First-principles data

compound	space group	theory	density of states within about 0.2 eV of the Fermi level [states/eV per atom]
tetragonal Ti5IrGa2	I4/mmm	DFT-LDA	0.702
trigonal Ba2In6Cd	P-3m1	r2SCAN meta-GGA	0.491